First-principles data

fluorinated α-Al2O3(0001), θ(F) = 10.2 nm⁻², reaction AlH* + F* + SiH4(g) → AlH2* + SiH3F(g) at a top Al atom (originally bonded to 3 F and 3 O), after surface restructuring, in a cell of 1.37 nm² by ωB97M-V//r2SCAN+rVV10 (remark: not checked against measurements; a state may be metastable; the starting site has a lower form; the surface has many rebuilt forms, and lower ones may exist) => reaction energy of ligand uptake 1.65 eV
chlorinated monoclinic HfO2(-111), with 9.2 Cl per nm², reaction HfI3* + Cl* + HI(g) → HfI4* + HCl(g) at a top Hf atom (originally bonded to 4 O and 3 Cl), 1.31 nm² cell by ωB97M-V//r2SCAN+rVV10 (remark: not checked against measurements; includes the strain of a crowded layer; may include a rearrangement of the surface) => reaction energy of ligand uptake 0.13 eV
β-ZrF4(100), reaction Zr(OCH3)2* + F* + Si(CH3)3(OCH3)(g) → Zr(OCH3)3* + SiF(CH3)3(g) at a top Zr atom (originally bonded to 6 F), 1.54 nm² cell by rev-vdW-DF2//r2SCAN+rVV10 (remark: not checked against measurements; a state may be metastable) => reaction energy of ligand uptake -0.03 eV
amorphous AlF3, reaction Al* + F* + Hacac(g) → Al(acac)* + HF(g) at a top Al atom (originally bonded to 5 F), periodic surface cell, 1.39 nm² in area by RPBE//r2SCAN+rVV10 (remark: not checked against measurements; one site of one small amorphous model) => reaction energy of ligand uptake 0.07 eV